First-principles data

Task: estimate the LDA result for MgLaCoAl<sub>2</sub> [P4/mmm, No. 123].
Answer: E<sub>form</sub> -0.38 eV per atom

Q: What does GGA-PBEsol give for Ba<sub>3</sub>Pt<sub>3</sub>Al<sub>2</sub>ZnIn<sub>3</sub> [Cm, No. 8]?
A: The E<sub>form</sub> is -0.61 eV per atom.

Q: What does HSE give for Sr<sub>3</sub>Ag<sub>2</sub>Cd<sub>2</sub>P<sub>4</sub> [P-3m1, No. 164]?
A: The E<sub>form</sub> is -0.78 eV per atom.

Q: What does r²SCAN give for PbS2 [Pa-3]?
A: The E<sub>form</sub> is -0.41 eV per atom.

Q: What does r²SCAN give for HfSnO<sub>4</sub> [Pnc2, No. 30]?
A: The E<sub>form</sub> is -2.80 eV per atom.

Q: What does PET-OMAD-S (machine-learned potential) give for CSi5 [Cmc21]?
A: The E<sub>form</sub> is 0.25 eV per atom.

Q: What does MACE-MPA-0 (machine-learned potential) give for AgInSb [P4/nmm, No. 129]?
A: The E<sub>form</sub> is 0.04 eV per atom.

Task: estimate the HSE result for Cs2HfF6 [Fm-3m].
Answer: E<sub>form</sub> -3.60 eV per atom

Task: estimate the HSE result for Heusler MnRu<sub>2</sub>Sb.
Answer: E<sub>form</sub> -0.39 eV per atom

Q: What does GGA-PBEsol give for Mn2FeGa [F-43m] (remark: doubtful)?
A: The E<sub>form</sub> is -0.10 eV per atom.

Task: estimate the MACE-MPA-0 (machine-learned potential) result for HfTaCd [P4/nmm, No. 129] (remark: doubtful: it relaxed to a cell whose proportions differ from the given one's by over 8%).
Answer: E<sub>form</sub> 0.00 eV per atom

Q: What does r2SCAN+SOC give for Na2InPS4 [I-42m]?
A: The E<sub>form</sub> is -0.81 eV per atom.

Task: estimate the r²SCAN result for ZrTaSnSe<sub>6</sub> [P3m1, No. 156] (remark: doubtful: it includes the strain energy of another functional's geometry).
Answer: E<sub>form</sub> -0.93 eV per atom

Q: What does rMS-RPBEl give for PdNi2AgCu2 [Cmmm]?
A: The E<sub>form</sub> is 0.36 eV per atom.

Task: estimate the optB88-vdW result for InSn<sub>2</sub>Sb [R3m, No. 160] (remark: doubtful: it includes the strain energy of another functional's geometry).
Answer: E<sub>form</sub> 0.13 eV per atom

Q: What does PET-OMat-S (machine-learned potential) give for In<sub>5</sub>Sb<sub>3</sub>Te<sub>3</sub> [Pmm2, No. 25]?
A: The E<sub>form</sub> is -0.20 eV per atom.